Simulation summary

- InGaZnO₄ (amorphous, quench rate = 3 K/ps), O atom (bonded to 2 In and 1 Ga; to 1 In and 1 Ga without the defect; 2.91 Å from the defect) at an O vacancy holding two H (charge +2; as one H on metal and a hydroxyl; the missing O was bonded to 2 In, 1 Ga and 1 Zn; nearest metals Ga at 1.9 Å, Zn at 2.1 Å, In at 2.3 Å, In at 2.5 Å and Zn at 3.3 Å): LAK on r2SCAN geometries (remark: such values missed their lab check; a learned potential made the glass) ¹⁷O NMR quadrupolar coupling parameter C_Q 4.59 MHz
- amorphous Ga-Zn-O with Ga:Zn = 1:2, O atom (bonded to 1 Ga and 2 Zn; 1.59 Å from the defect) at an O vacancy holding two H (charge +2; as one H on metal and a hydroxyl; the missing O was bonded to 2 Ga and 1 Zn; nearest metals Ga at 1.8 Å, Ga at 1.9 Å, Zn at 2.3 Å, Zn at 2.7 Å and Zn at 3.6 Å): HSE06 on r2SCAN geometries (remark: such values missed their lab check; a learned potential made the glass) ¹⁷O NMR quadrupolar coupling parameter C_Q 3.62 MHz
- amorphous In-Zn oxide (In:Zn = 1:2), O atom (bonded to 2 In and 2 Zn; 3.41 Å from the defect) at an O vacancy holding two H (charge +2; as one H on metal and a hydroxyl; the missing O was bonded to 2 In and 2 Zn; nearest metals Zn at 1.9 Å, In at 2.0 Å, In at 2.3 Å, Zn at 3.0 Å and Zn at 3.5 Å): HSE06 on r2SCAN geometries (remark: such values missed their lab check; a learned potential made the glass; the sign means little, as η is near 1) ¹⁷O NMR quadrupolar coupling parameter C_Q -1.36 MHz
- amorphous indium gallium zinc oxide with an atomic ratio of In:Ga:Zn = 1:1:2, O atom (bonded to 2 Ga and 2 Zn; 3.34 Å from the defect) at interstitial H (charge -1; as H on metal; nearest metals Zn at 1.7 Å, In at 1.9 Å, Zn at 2.3 Å, Zn at 2.9 Å and Ga at 3.1 Å): r²SCAN (remark: such values missed their lab check; a learned potential made the glass; usually not the lowest form at this charge; includes a lasting rearrangement of the glass) ¹⁷O NMR quadrupolar coupling parameter C_Q 2.58 MHz, η_Q 0.21
- amorphous indium gallium zinc oxide with an atomic ratio of In:Ga:Zn = 1:1:4, O atom (bonded to 4 Zn; 3.11 Å from the defect) at an O vacancy holding one H (charge -1; as H on metal; the missing O was bonded to 1 Ga and 2 Zn; nearest metals Zn at 1.6 Å, Zn at 1.7 Å, Zn at 2.1 Å, Zn at 2.2 Å and Zn at 3.3 Å): LAK on r2SCAN geometries (remark: such values missed their lab check; a learned potential made the glass; it may ionize in a larger cell; metals trap two of the electrons, and in HSE06 such forms are almost never as stable as charge +1; includes a lasting rearrangement of the glass) ¹⁷O NMR quadrupolar coupling parameter C_Q 3.12 MHz
- amorphous Ga2O3, O atom (bonded to 3 Ga; 2.76 Å from the defect) at an O vacancy holding one H (charge +1; as H on metal; the missing O was bonded to 4 Ga; nearest metals Ga at 1.8 Å, Ga at 2.1 Å, Ga at 2.2 Å, Ga at 2.3 Å and Ga at 3.4 Å): LAK on r2SCAN geometries (remark: such values missed their lab check; a learned potential made the glass) ¹⁷O NMR quadrupolar coupling parameter C_Q 3.67 MHz
- amorphous In-Ga-O with In:Ga = 1:1, O atom (bonded to 1 In and 2 Ga at 1.85 to 2.09 Å), quenched sample no. 1, free of defects: HSE06 on r2SCAN geometries (remark: such values missed their lab check; a learned potential made the glass; the sign means little, as η is near 1) ¹⁷O NMR quadrupolar coupling parameter C_Q 2.81 MHz
- amorphous indium gallium zinc oxide with an atomic ratio of In:Ga:Zn = 2:1:2, O atom (bonded to 1 In and 3 Zn at 1.95 to 2.22 Å), quenched sample no. 3, free of defects: LAK on r2SCAN geometries (remark: such values missed their lab check; a learned potential made the glass) ¹⁷O NMR quadrupolar coupling parameter C_Q -3.47 MHz